With SevenNet-0 (machine-learned potential), we obtain for Hg$_2$Zn$_4$Se$_2$TeS$_3$ (C2, monoclinic) a mean atomic volume of 25.1 A^3/atom. Calculations on BaCuSn (P-6m2) (on the lattice of BaAuSn) with HSE06 yield a density of states within about 0.2 eV of the Fermi energy of 0.418 states/eV per atom and an average Fermi velocity of 5.418 10⁵ m/s. Calculations on ZnMn$_3$C (Pm$\bar{3}$m, cubic) (+2.4% biaxial strain in the (110) plane, other dimensions held) with MS-B86bl (remark: doubtful) yield a strain energy of 10.76 meV atom⁻¹. Calculations on LuY$_3$Ba$_4$O$_{10}$ (Cm, monoclinic) (-1% biaxial strain in the (010) plane) with PBEsol yield a calculated minimum direct energy gap of 2.653 eV. Calculations on BiNi$_6$V (P4/mmm, tetragonal) with HSE06 yield a calculated bandgap energy of 0.00 eV. Calculations on Al$_2$InP$_2$As (P3m1, trigonal) with rSCAN (remark: doubtful: it includes the strain energy of another functional's geometry) yield a formation energy per atom of -0.59 eV/atom. Calculations on antifluorite Mg$_2$Si (-2% biaxial strain in the (111) plane) with SevenNet-0 (machine-learned potential) yield a strain energy of 5.337 meV atom⁻¹ and a mean in-plane stress σ$_∥$ (positive = tensile) of -2.049 GPa. Calculations on MnFe2Co3 (P4/mmm) (-2.4% biaxial strain in the (110) plane) with r²SCAN+rVV10 yield a total magnetic moment per atom of 2.33 Bohr magnetons per atom. With MACE-MPA-0 (machine-learned potential), we obtain for PtPd$_3$Sr$_4$As$_4$ (C2, monoclinic) a B$_0$ of 62 GPa. With HSE06, we obtain for PtY (P6$_3$/mmc, hexagonal) a mean atomic volume of 23.5 A^3/atom. With optB88-vdW, we obtain for ZrSe$_2$ (R$\bar{3}$m, rhombohedral) (+1.5% biaxial strain in the (0001) plane) a strain energy of 4.349 meV atom⁻¹ and a mean in-plane stress σ$_∥$ (positive = tensile) of 1.750 GPa. With LDA, we obtain for Sn$_2$Pb$_3$CdSe$_4$Te$_2$ (C2, monoclinic) (remark: doubtful: it includes the strain energy of another functional's geometry) a mixing enthalpy with respect to Immm Pb$_2$SnSe$_2$Te and Immm Cd$_2$SnSe$_2$Te of 14.22 meV atom⁻¹. With MACE-MPA-0 (machine-learned potential), we obtain for AlPSe$_4$ (I$\bar{4}$, tetragonal) a frequency of the lowest Γ-point optical mode (negative values denote imaginary frequencies) of 50.04 1/cm. Calculations on ZnPd$_2$Y$_3$ (P4/mmm, tetragonal) with HSE06 yield a density of states within about 0.2 eV of the Fermi energy of 0.505 states/eV per atom. With HISS+SOC, we obtain for CuLa$_3$SiSe$_7$ (P6$_3$, hexagonal) a mean atomic volume of 25.5 A^3/atom. Calculations on Mo$_3$Nb$_2$Ti (Cmm2, orthorhombic) (+1.2% biaxial strain in the (100) plane) with PBEsol yield a frequency of the lowest Γ-point optical mode (negative values denote imaginary frequencies) of 64.58 1/cm. Calculations on AgCd$_3$Ca$_8$ (P422, tetragonal) with PET-MAD-S 1.6 (machine-learned potential) yield a B$_0$ of 26 GPa. With vdW-DF3-opt2, we obtain for WC-type NbN (remark: without LO-TO splitting) a highest Γ-point phonon frequency of 540 1/cm. Calculations on SnIn$_2$GeTe$_4$ (P2/m, monoclinic) with MACE-MPA-0 (machine-learned potential) yield a mean atomic volume of 30.5 A^3/atom. Calculations on AuV (P4/nmm, tetragonal) (at 4 GPa) with rSCAN yield a calculated bandgap energy of 0.00 eV. Calculations on Ag$_3$Ni$_2$Ti$_3$ (P$\bar{6}$2m, hexagonal) with PBEsol (remark: without LO-TO splitting) yield a highest Γ-point phonon frequency of 251 1/cm. Calculations on Cd$_3$ZnSSe$_2$Te (Cm, monoclinic) (+3% uniaxial strain along [010], other dimensions held) with PBEsol yield a calculated minimum direct energy gap of 0.470 eV. With PBEsol, we obtain for CsICl6 (R-3m) a mean clamped-ion dielectric constant of 3.926, a long-wavelength index of refraction (isotropic average) of 1.981 and a birefringence (n$_e$ − n$_o$) of 0.153. Calculations on half-Heusler PtDySb with MS0 yield a total magnetic moment per atom of 1.64 Bohr magnetons per atom.